First-principles data

r2SCAN+rVV10 gives the etch step (*O)3SiF + HF(g) + HF(g) → (*O)2SiF2 + *OH + HF(g) (HF breaking the Si-O back bond, with a second HF as the proton's relay) on amorphous SiO2 with 1.4 free OH per nm² (at the Si that starts bonded to F at 1.58, O at 1.63, O at 1.63 and O at 1.65 Å, whose 1.65 Å bond breaks, 1.45 nm² cell) (remark: this method missed its lab check on barriers; a lower path may exist; one patch of a glass that a learned potential made; one site of one small amorphous model; other bonds change too; the surface is metastable, as it has a lower form) a transition-state energy (relative to the separated reactants) of 0.15 eV and a reverse barrier (from the adsorbed products) of 2.78 eV.